Computed values

LiBC5 in Amm2 was studied in RPBE, where its density of electronic states g(E) within roughly 0.2 eV on either side of the Fermi level equals 0.022 states/eV per atom.
Within DFT (PBE), the (1 1 0) facet of β-Ga2O3 (6.0 Å film) is found to have an average distance from each atom to its closest neighbor of 1.856 angstrom, a geometric slab thickness excluding atomic radii of 5.247 angstrom and a smallest interatomic separation of 1.796 angstrom.
Within DFT (PBE), Y2AlSi2 in Immm is found to have a density of electronic states g(E) within roughly 0.2 eV on either side of the Fermi level of 0.485 states/eV per atom.
The (1 1 0) facet of Ta2MoCo in #225 (4.5 Å film) was studied in EAM (force field), where its surface energy σ equals 2.0 J/m^2.
Within optB88-vdW, Hf3S3TeSe2 in #157 (remark: doubtful: it includes the strain energy of another functional's geometry) is found to have an E_form of -1.6 eV/atom.
Within SevenNet-l3i5+D3(BJ) (machine-learned potential), a 2D sheet of 3R-MoSSe (4 layers) is found to have a cleavage energy Ecl of 0.6 J/m^2.
TaNbC in #156 was studied in LAK, where its density of electronic states g(E) within roughly 0.4 eV on either side of the Fermi level equals 0.270 states/eV per atom.
Within r2SCAN meta-GGA, a (110)-cut slab of LaAu2 (about 8 Å thick) is found to have an E_vac − EF of 3.3 eV.
Li2GaAlO4 in #12 was studied in DFT-LDA, where its calculated lowest direct band-gap energy E_dir equals 4.653 eV.
InGaSSe in R3m was studied in optB86b-vdW (remark: doubtful: it includes the strain energy of another functional's geometry), where its E_form equals -0.6 eV/atom.
Within DFT (PBEsol), a Cd_{Mg} center in C15b Laves phase CaMgNi4 (1 in 4) is found to have a substitution energy E_sub of 0.3 eV.
Within r2SCAN meta-GGA, the (0001) facet of hcp Ni in #194 (12.1 Å film) (remark: doubtful: the cells may be in different spin or electronic states, so their differences needn't come from the stated change) is found to have a density of electronic states g(E) within roughly 0.2 eV on either side of the Fermi level of 1.181 states/eV per atom, a spin polarization around the Fermi energy of -75.63 % and a maximum site-projected spin moment of 0.749 Bohr magnetons.